1. reaction Sc(MeCp)3* → Sc(MeCp)2* + (MeCp)* on Al/Sc-terminated Al3Sc(111) precovered with 6.9 H per nm², 2.03 nm² of surface per periodic cell: optB88-vdW//rev-vdW-DF2 (remark: the same calculation in rev-vdW-DF2 missed its lab check on clean surfaces' barriers; the barrier may be too high, as the path starts above the reactants' lowest state; the surface itself rearranges; the search may have missed a lower arrangement of the layer; no saddle was found on the path; the clean surface's value is doubtful) ΔE_max of the proposed path (covered − clean surface, gas-phase reference) -0.02 eV